Simulation summary

| compound | functional | barrier height for holes going from the film to the substrate [eV] | barrier height for electrons going from the substrate to the film [eV] |
|---|---|---|---|
| P-31m CdAs2O6(10-10) on R-3c Al2O3(01-12) | r2SCAN+rVV10 with HSE06 band edges | -0.297 | -4.27 |
| orthorhombic PbZrO$_{3}$(011)/tetragonal SnO$_{2}$(101) heterostructure | r2SCAN+rVV10 with HSE06 band edges | 1.88 | 2.56 |
| cubic KMnF$_{3}$(100)/monoclinic Ga$_{2}$O$_{3}$(100) heterostructure | r2SCAN+rVV10 with HSE06 band edges | 1.53 | 2.43 |
| Fm-3m CaS(100) on P4/nmm LaSF(001) | r2SCAN+rVV10 with HSE06 band edges | 0.289 | 1.33 |
| hexagonal ZnO(11$\bar{2}$0)/tetragonal K$_{2}$HgO$_{2}$(001) heterostructure | r2SCAN+rVV10 with HSE06 band edges | 0.874 | 0.109 |
| rock-salt CdO(100)/orthorhombic InI(010) heterostructure | r2SCAN+rVV10 with HSE06 band edges | -1.30 | -1.84 |
| tetragonal Ba$_{2}$CaWO$_{6}$(001)/hexagonal CuAlO$_{2}$(10$\bar{1}$0) heterostructure | r2SCAN+rVV10 with HSE06 band edges | -1.38 | -0.637 |
| orthorhombic Ca$_{2}$Ga$_{2}$O$_{5}$(010)/rhombohedral Al$_{2}$O$_{3}$(01$\bar{1}$2) heterostructure | r2SCAN+rVV10 with HSE06 band edges | 0.548 | -3.64 |
| monoclinic Zn$_{3}$Mo$_{2}$O$_{9}$(001)/cubic AgCl(111) heterostructure | r2SCAN+rVV10 with HSE06 band edges | -1.05 | 0.999 |
| I41/amd TiO2(112) on P2/c Lu2WO6(100), fit 2 | r2SCAN+rVV10 with HSE06 band edges | -0.0605 | -1.21 |
| cubic InAs(111)A/trigonal Mg$_{4}$Ta$_{2}$O$_{9}$(0001) heterostructure | r2SCAN+rVV10 with HSE06 band edges | 3.63 | -1.96 |
| tetragonal PbTiO$_{3}$(210)/monoclinic Li$_{3}$TaO$_{4}$(001) heterostructure | r2SCAN+rVV10 with HSE06 band edges | 1.60 | -1.70 |